At the PBE0-D3(BJ)//ωB97X-D3(BJ) level, the SiH3N(CH3)2 + In(CH3)3 → SiH2(CH3)(N(CH3)2) + InH(CH3)2 ligand-transfer reaction in the gas phase (remark: not checked against measurements) shows a H(products) − H(reactants) at 298 K of -28.8 kJ/mol.

According to PBE0-D3(BJ)//ωB97X-D3(BJ), the formation of SiH2(CH3)(N(CH3)2) and BH2CH3 by gas-phase ligand metathesis of SiH(CH3)2(N(CH3)2) with BH3 (remark: not checked against measurements) has a H(products) − H(reactants) at 298 K of -11.7 kJ/mol.

At the PBE0-D3(BJ)//ωB97X-D3(BJ) level, the gas-phase ligand-exchange reaction Zr(C2H5)Cl3 + Zn(C2H5)2 → Zr(C2H5)2Cl2 + Zn(C2H5)Cl (remark: not checked against measurements) shows a H(products) − H(reactants) at 298 K of 33.4 kJ/mol.

At the ωB97M-V//ωB97X-D3(BJ) level, the gas-phase protolysis W(CH3)6 + HCl → W(CH3)5Cl + CH4 (remark: this method missed its lab check on transition metals' reaction enthalpies) shows a H(products) − H(reactants) at 298 K of -153.0 kJ/mol, a reaction free energy ΔG at 100 °C and 1 bar of -151.5 kJ/mol, a reaction free energy ΔG at 200 °C and 1 bar of -150.7 kJ/mol, a reaction free energy ΔG at 300 °C and 1 bar of -149.6 kJ/mol and a reaction free energy ΔG at 400 °C and 1 bar of -148.3 kJ/mol.

At the PBE0-D3(BJ)//ωB97X-D3(BJ) level, the gas-phase ligand-exchange reaction SiHCl3 + BBr3 → SiBrCl3 + BHBr2 (remark: not checked against measurements) shows a H(products) − H(reactants) at 298 K of -16.5 kJ/mol.

According to PBE0-D3(BJ)//ωB97X-D3(BJ), the gas-phase conversion of HfCl4 to Hf(SiCl3)Cl3 via silylation by Si2Cl6 with release of SiCl4 (remark: not checked against measurements; an atom bridges the metal and another atom in the product) has a H(products) − H(reactants) at 298 K of 105.4 kJ/mol.

According to r2SCAN-D4//ωB97X-D3(BJ), the gas-phase conversion of MoOF4 to MoO(SiCl3)F3 via silylation by SiHCl3 with release of HF (remark: not checked against measurements) has a H(products) − H(reactants) at 298 K of 116.2 kJ/mol.

According to PW6B95-D3(BJ)//ωB97X-D3(BJ), the abstraction reaction AlH(CH3)2 + CF3 → Al(CH3)2 + CHF3 in the gas phase has a H(products) − H(reactants) at 298 K of -85.5 kJ/mol.

At the ωB97M-V//ωB97X-D3(BJ) level, the gas-phase reaction MoH2Cp2 + Si(OCH3)(OSiH3)3 → MoH(CH3O)Cp2 + SiH(OSiH3)3 (second reactant: a molecular model of a methoxy group; surface modeled: silica) (remark: not checked against measurements) shows a H(products) − H(reactants) at 298 K of 141.5 kJ/mol, a reaction free energy ΔG at 100 °C and 1 bar of 148.7 kJ/mol, a reaction free energy ΔG at 200 °C and 1 bar of 149.9 kJ/mol, a reaction free energy ΔG at 300 °C and 1 bar of 151.1 kJ/mol and a reaction free energy ΔG at 400 °C and 1 bar of 152.1 kJ/mol.

According to PW6B95-D3(BJ)//ωB97X-D3(BJ), the gas-phase proton-transfer ligand exchange between CrO2Cl2 and (CH3)3CNH2 forming CrO2((CH3)3CNH)Cl + HCl (remark: the same calculation in ωB97M-V missed its lab check on transition metals' reaction enthalpies) has a H(products) − H(reactants) at 298 K of -11.4 kJ/mol.

According to CCSD(T)//ωB97X-D3(BJ), the gas-phase ligand-exchange reaction SnCl4 + Ga(CH3)3 → Sn(CH3)Cl3 + Ga(CH3)2Cl (remark: not checked against measurements) has a H(products) − H(reactants) at 298 K of -82.1 kJ/mol.

At the PBE0-D3(BJ)//ωB97X-D3(BJ) level, the gas-phase abstraction Sn(CH3)4 + F → Sn(CH2)(CH3)3 + HF shows a H(products) − H(reactants) at 298 K of -132.5 kJ/mol.